Formula & Space group & Case & Theory & Remark & Equilibrium E$_{a}$ for Ti-vacancy-assisted diffusion from the ground-state site, Ti-rich [eV] & Equilibrium E$_{a}$ for Ti-vacancy-assisted diffusion from the ground-state site, B-rich [eV] \\
\hline
TiB$_{2}$ & P6/mmm & Li solute, chemical potentials bounded by the elemental phases or spontaneous vacancy formation, competing compounds not considered & RPBE on r2SCAN geometries & the same calculation in r2SCAN missed its lab check; may not be converged with the cell's size; this route is in doubt & 10.06 & 6.96 \\